Computed values

AlH2Cp adsorbed on Al-terminated Ni2Al3(10-11) / RPBE//rev-vdW-DF2 (remark: the same calculation in rev-vdW-DF2 missed its lab check on binding energies; an adsorbate's ring lies on the surface, and has nearly left its metal) / harmonic free energy of adsorption at 10 Pa and 200 °C 0.43 eV / harmonic free energy of adsorption at 10 Pa and 300 °C 0.75 eV / harmonic free energy of adsorption at 10 Pa and 400 °C 1.07 eV
AlH2I adsorbed on Al-terminated NiAl(100) / RPBE//rev-vdW-DF2 (remark: the same calculation in rev-vdW-DF2 missed its lab check on binding energies) / harmonic free energy of adsorption at 10 Pa and 200 °C -0.76 eV / harmonic free energy of adsorption at 10 Pa and 300 °C -0.49 eV / harmonic free energy of adsorption at 10 Pa and 400 °C -0.22 eV